r2SCAN+rVV10 predicts that an unsupported (001) nanosheet comprising 2 cationic layers of orthorhombic Pca21-ZrO2 (bulk polarization along c, both surfaces with 2 H2O adsorbed apiece per 27 Å² cell, surface polarity assigned as cleaved) (remark: not checked against measurements; the film left that phase as it relaxed, and what it became depends on the search; sensitive to the arrangement of H; the k-mesh can miss a band edge) has an IE (positive polar face) of 5.27 eV, an ionisation potential at the negatively polarised face of 5.26 eV, an electron affinity of the positive polar surface of 0.71 eV, an electron affinity χ of the negatively poled surface of 0.71 eV and a theoretical E_gap (counting any surface states) of 4.5 eV.
HSE06 on r2SCAN+rVV10 geometries predicts that an unsupported (010) nanosheet comprising 8 cationic layers of orthorhombic Pca21-Hf0.5Zr0.5O2 (both faces modified, each with 2 × (2 F replacing one O) per 27 Å² cell, Hf and Zr occupying alternate planes, polar along c) (remark: not checked against measurements; the k-mesh can miss a band edge) has an E_vac − E_VBM averaged over both surfaces of 8.48 eV, an E_vac − E_CBM averaged over both faces of 2.89 eV and a theoretical E_gap (counting any surface states) of 5.6 eV.
one-shot HSE06 on r2SCAN+rVV10 orbitals and geometries gives a free-standing (101) film of 2 cation layers cut from tetragonal (P42/nmc) HfO2 (indexed on a 3.6 × 3.6 × 5.2 Å cell, with 4 H2O taken up on each face per 45 Å² cell) (remark: this method missed its lab check; it may have no barrier to the lower form; sensitive to the arrangement of H; only metastable; the k-mesh can miss a band edge) an ionization energy from the bulk VBM averaged over both surfaces of 6.59 eV.